First-principles data

| Crystal | Case | Theory | Remark | Result |
|---|---|---|---|---|
| a shorted capacitor of wurtzite ZnO (0001) between Ag(111) electrodes | 8 cation planes thick, fcc Ag strained to fit the film, abrupt single-domain model, planes counted from the interface that the polarization points away from | r2SCAN+rVV10 | not checked against measurements | cation ⟨q_Bader⟩ in cation layer 7 1.26 e; cation ⟨q_Bader⟩ in cation layer 8 1.08 e |
| a shorted capacitor of tetragonal (P4mm) BaTiO3 (001) on SrO-ended SrRuO3(001) and under SrO-ended SrVO3(001) | 17 cation planes thick, ending in TiO2, cubic perovskite SrRuO3 and cubic perovskite SrVO3 strained to fit the film, abrupt single-domain model, polarized away from the top interface, planes counted from the interface that the polarization points away from | r2SCAN+rVV10 | not checked against measurements | cation ⟨q_Bader⟩ in cation layer 7 2.30 e; cation ⟨q_Bader⟩ in cation layer 8 1.56 e; cation ⟨q_Bader⟩ in cation layer 9 2.29 e; cation ⟨q_Bader⟩ in cation layer 10 1.56 e; cation ⟨q_Bader⟩ in cation layer 11 2.29 e; cation ⟨q_Bader⟩ in cation layer 12 1.56 e |
| a shorted capacitor of tetragonal (P4mm) BaTiO3 (001) on SrO-ended SrRuO3(001) and under SrO-ended SrMoO3(001) | 17 cation planes thick, ending in TiO2, cubic perovskite SrRuO3 and cubic perovskite SrMoO3 strained to fit the film, abrupt single-domain model, polarized away from the top interface, planes counted from the interface that the polarization points away from | r2SCAN+rVV10 | not checked against measurements | cation ⟨q_Bader⟩ in cation layer 7 2.29 e; cation ⟨q_Bader⟩ in cation layer 8 1.56 e; cation ⟨q_Bader⟩ in cation layer 9 2.29 e; cation ⟨q_Bader⟩ in cation layer 10 1.56 e; cation ⟨q_Bader⟩ in cation layer 11 2.29 e; cation ⟨q_Bader⟩ in cation layer 12 1.56 e |
| ferroelectric orthorhombic (Pca2_1) Hf0.5Zr0.5O2(001) sandwiched between short-circuited Si-terminated CoSi2(001) electrodes | 8 cation planes thick, ordered alloy, fluorite-type CoSi2 strained to fit the film, abrupt single-domain model, polarization counted from cubic fluorite, with 1/2 F added for each outermost cation at its top interface, polarized away from the top interface, planes counted from the interface that the polarization points away from | r2SCAN+rVV10 | not checked against measurements; the electrode is strained by up to 5.1%; an electrode reconstructed | cation ⟨q_Bader⟩ in cation layer 7 2.66 e; cation ⟨q_Bader⟩ in cation layer 8 2.31 e |
| metal-ferroelectric-metal stack of (001)-oriented P4mm PbZr0.5Ti0.5O3 and Al(001) electrodes at zero bias | 16 cation planes thick, ending in (Zr,Ti)O2 below and PbO above, ordered alloy, fcc Al strained to fit the film, abrupt single-domain model, polarized away from the top interface, planes counted from the interface that the polarization points away from | r2SCAN+rVV10 | not checked against measurements | cation ⟨q_Bader⟩ in cation layer 7 1.40 e; cation ⟨q_Bader⟩ in cation layer 8 2.46 e; cation ⟨q_Bader⟩ in cation layer 9 1.40 e; cation ⟨q_Bader⟩ in cation layer 10 2.46 e; cation ⟨q_Bader⟩ in cation layer 11 1.40 e; cation ⟨q_Bader⟩ in cation layer 12 2.46 e |
| MFM capacitor at V = 0 (film: Pca21 Hf0.5Zr0.5O2 (001), both electrodes: Mo (110)) | 8 cation planes thick, ordered alloy, bcc Mo strained to fit the film, abrupt single-domain model, polarization counted from cubic fluorite, with W in place of the metal of the electrode's first plane at its top interface, polarized toward the top interface, planes counted from the interface that the polarization points away from | r2SCAN+rVV10 | not checked against measurements | cation ⟨q_Bader⟩ in cation layer 7 2.66 e; cation ⟨q_Bader⟩ in cation layer 8 2.30 e |
| short-circuited WN/wz-Zn0.67Mg0.33O/WN heterostructure (N-terminated electrodes, all layers (0001)-oriented) | 8 cation layers, chemically ordered alloy with zigzag chains of the minority cation, NiAs-structured WN strained to fit the film, sharp single-domain model, layers numbered in the direction of the polarization | r2SCAN+rVV10 | not checked against measurements; an electrode reconstructed | cation ⟨q_Bader⟩ in cation layer 7 1.41 e; cation ⟨q_Bader⟩ in cation layer 8 1.43 e |
| a shorted capacitor of wurtzite Al0.67Sc0.33N (0001) between Pt(111) electrodes | 8 cation planes thick, ordered alloy with zigzag chains of the rarer cation, fcc Pt strained to fit the film, abrupt single-domain model, polarized from bottom to top, with one added H atom in the layer of cation plane 2 from the bottom, one per 55 Å², neutral cell, planes counted from the interface that the polarization points away from | r2SCAN+rVV10 | not checked against measurements | cation ⟨q_Bader⟩ in cation layer 7 2.23 e; cation ⟨q_Bader⟩ in cation layer 8 2.18 e |